Simulation summary

Cs3TbF6 (Fm-3m)
functional: DFT-HSE06
calculated band gap: 4.68 eV

Mg2TiSiN4 (Pmn21), +1% biaxial strain in the (001) plane
functional: DD-RSH-CAM
calculated smallest direct gap: 5.097 eV

Ag2CoSiTe4 (I-4)
functional: DFT-PBEsol
remark: not the ground state
density of states within about 0.2 eV of the Fermi level: 0.545 states/eV per atom
spin polarisation near the Fermi level: -27.54 %
largest spin moment on one atom: 1.699 μB

CsCl-type LuZn, -1.6% biaxial strain in the (001) plane
functional: DFT-r2SCAN
density: 9.747 g/cm³
mean distance to the nearest neighbour: 2.986 Å
shortest distance from Zn to its first shell of neighbours: 2.986 Å
longest distance from Zn to its first shell of neighbours: 2.986 Å
strain normal to the (001) plane: 1.496 %